Simulation summary

Calculations on Tl3NbSe4 (space group I-43m) with r2SCAN+rVV10 and r2SCAN (remark: signs depend on the cell's orientation) yield a piezo constant e14 of -0.47 C/m².

Calculations on CB electrons in CuAu-ordered CuAlS2 with r2SCAN + SOC yield a Seebeck coefficient at 600 K and a carrier concentration of 1e+18 cm⁻³ of -463 μV K⁻¹, a Seebeck coefficient at 600 K and a carrier concentration of 1e+19 cm⁻³ of -277 μV K⁻¹, a Seebeck coefficient at 600 K and a carrier concentration of 1e+20 cm⁻³ of -149 μV K⁻¹ and a Seebeck coefficient at 600 K and a carrier concentration of 1e+21 cm⁻³ of -79 μV K⁻¹.

Calculations on NdNi2In (space group Pmma) with r2SCAN meta-GGA yield a phonon cutoff energy of 31 meV.

Calculations on PaOI2 (space group R3m) (at 300 K) with r2SCAN+rVV10 yield a median group speed of heat-carrying modes in the direction of best heat conduction of 1.6 km/s and a median lifetime of phonons carrying heat along the best-conducting direction of 13 ps.